monolayer GaTe on Sb(0001) / r²SCAN+rVV10 / energy per unit area to separate the interface into unrelaxed slabs: 0.210 J/m² / interlayer distance: 3.72 Å / contact work function: 4.07 eV / vacuum level change (sheet-covered minus bare surface): -0.118 eV
Td-WTe2/single-layer BiOI junction / r²SCAN+rVV10 / energy per unit area to separate the interface into unrelaxed slabs: 0.222 J/m² / interlayer distance: 3.63 Å / contact work function: 4.74 eV / vacuum level change (sheet-covered minus bare surface): -0.0102 eV
ZrSiS/single-layer InSe junction / r²SCAN+rVV10 / energy per unit area to separate the interface into unrelaxed slabs: 0.290 J/m² / interlayer distance: 3.09 Å / contact work function: 4.83 eV / vacuum level change (sheet-covered minus bare surface): -0.0525 eV
monolayer SnO on NbS2 / r²SCAN+rVV10 / energy per unit area to separate the interface into unrelaxed slabs: 0.279 J/m² / interlayer distance: 3.32 Å / contact work function: 6.30 eV / vacuum level change (sheet-covered minus bare surface): -0.925 eV